DFT (PBE) predicts that the (010) surface of WNb (Cmme) (6.9 Å thin film) has an electronic DOS in a window of about ±0.2 eV centered on the Fermi energy of 1.001 states/eV per atom.
LDA+SOC gives the (001) surface of In (Im-3m) (5.6 Å film) (remark: doubtful: the k-mesh, or the interpolation on it, may be too coarse) an electronic DOS in a window of about ±0.2 eV centered on the Fermi energy of 0.588 states/eV per atom.
DFT (PBE) gives a (0001) film of Al (about 7 Å thick, with In for the outermost Al) (remark: doubtful) an electronic DOS in a window of about ±0.2 eV centered on the Fermi energy of 0.418 states/eV per atom.
DFT (PBE) gives NiCoIrSi<sub>6</sub> (Imm2) an electronic DOS in a window of about ±0.2 eV centered on the Fermi energy of 0.263 states/eV per atom.